Calculated properties

Mn6GaSn [P-6m2, No. 187], +1.6% uniaxial strain along [0001]; GGA-PBEsol; lattice parameter along the a axis 5.217 angstrom; c 4.234 angstrom; volumetric mass density 8.620 g cm⁻³; mean nearest-neighbour distance 2.476 angstrom; shortest center-to-vertex distance in the Ga coordination polyhedron 2.613 angstrom; first-shell Ga bond distance (max.) 2.627 angstrom
TiNb4VN6 [Pmm2], at 12 GPa; GGA-PBE; electronic DOS in a window of about ±0.4 eV centered on the Fermi energy 0.506 states/eV per atom
Li6CoPb2 [P-62m, No. 189]; PET-OMat-S (machine-learned potential); V/N 18.7 Å^3/atom
Sn2SiGeO8 [Pmmn, No. 59]; r2SCAN meta-GGA; electron band mass 0.26 m0
SrGaGeH [P3m1, No. 156]; GGA-PBEsol (remark: doubtful); electron band mass 0.26 m0
SnSiO4 [F-43m, No. 216]; SevenNet-0+D3(BJ) (machine-learned potential) (remark: without LO-TO splitting); maximum zone-center phonon frequency (no LO-TO splitting) 1056 cm^-1
ZnNiFe4O8 [R3m, No. 160]; r2SCAN meta-GGA; volumetric mass density 5.305 g cm⁻³; mean nearest-neighbour distance 1.955 angstrom; lattice parameter along the a axis 5.971 angstrom; c 14.46 angstrom; mean Zn-site bond distance (CN = 4) 1.957 angstrom [experiment: Zn0.5Ni0.5Fe2O4 (alloy, spinel, Fd-3m): density = 5.35 g/cm³ (ceramic, 298 K, X-ray density, X-ray diffraction)]
Ru4GeSi3 [R3, No. 146]; HSEsol (remark: doubtful: the step to a band edge, which was taken from another method's bands, may not hold here); calculated band gap E_g 0.61 eV
InS [P6_3/mmc, No. 194], started as wurtzite; PBE+D3(BJ); total density of states (TDOS) at E_F 0.548 states/eV per atom; Fermi velocity averaged over the Fermi surface 5.395 10⁵ m/s; relative energy E_rel (reference: P63/mmc structure) 196.4 meV/atom
WMoSe4 [P-6m2, No. 187], -1% biaxial strain in the (0001) plane; r2SCAN+D3(BJ); V/N 20.2 Å^3/atom
Ba3TiO5 [I4/mcm, No. 140], +0.5% biaxial strain in the (110) plane; vdW-DF2; calculated E_g (direct) 2.755 eV
Fe2Co3Ni3 [P-4m2, No. 115]; GGA-PBE; V/N 11.1 Å^3/atom